Simulation summary

compound	space group	system	theory	remark	result
Al1 Pt7	Fm-3m	same cell size and shape as Ir7Al	r2SCAN	-	resistivity ρ at 300 K 11.7 μΩ·cm
Ir2 Mn1	Cmmm	uniaxially strained by +3.6% along [010]	PBEsol	-	N(E) within ~0.2 eV of E_F 0.953 states/eV per atom; DOS spin polarization near E_F 34.68 %; maximum spin magnetic moment on a single atom 2.569 Bohr magnetons
Au2 Sc1 Sn1	P4/mmm	-	PET-OMat-S (machine-learned potential)	-	average volume per atom 20.2 Å3/atom
Nb1 W1	Cmmm	-	r2SCAN	-	ΔH_f -0.04 eV/atom
Fe2 Mn1 Si1	Fm-3m	uniaxially strained by -0.75% along [001]	HSE06	doubtful; without LO-TO splitting	maximum zone-center phonon frequency (no LO-TO splitting) 281 cm⁻¹
Al1 Fe2 Pd2	R-3m	same cell size and shape as Fe2Co2Al	r2SCAN+rVV10	-	calculated bandgap energy 0.00 eV
Sn1 Zr2	I4/mmm	same cell size and shape as Ta2Sn	LDA	-	N(E) within ~0.2 eV of E_F 0.807 states/eV per atom; Fermi velocity averaged over the Fermi surface 3.519 10⁵ m/s
Au1 Cu1 N1 Ni2	P4/mmm	-	PET-OMat-S (machine-learned potential)	-	incompressibility 185 GPa